DFT results

With DFT (PBEsol), we obtain for NbTaZr₂Ge₂ (space group #71) a volume per atom of 18.2 Å3/atom. With PET-MAD-S 1.6 (machine-learned potential), we obtain for Ca₂TeCl₂ (space group #164) a volume per atom of 28.3 Å3/atom. With DFT (r2SCAN), we obtain for Cu2CdGeSeS3 (space group Cm) a volume per atom of 20.6 Å3/atom. With DFT (r2SCAN), we obtain for Zn₃Cu₂Au₄ (space group #12) a volume per atom of 15.0 Å3/atom. With r2SCAN+SOC, we obtain for Sr2Zn2In5Ga (space group Amm2) a volume per atom of 24.9 Å3/atom. Calculations on CdZnCa₂As₂ (space group #10) with hybrid DFT (HSE06) yield a volume per atom of 24.6 Å3/atom. With DFT-LDA, we obtain for VS2 (space group P42/mnm) a volume per atom of 16.3 Å3/atom. With PET-MAD-S 1.6 (machine-learned potential), we obtain for PtRhScMg (space group #216) a volume per atom of 15.9 Å3/atom.